Formula	System	Functional	Strain energy per atom [meV/atom]	Uniaxial stress σ (positive in tension) [GPa]
CaF2-type NiSi2	uniaxial strain ∥ [110]: -2.25%	GFN1-xTB (tight binding)	-2.488	1.865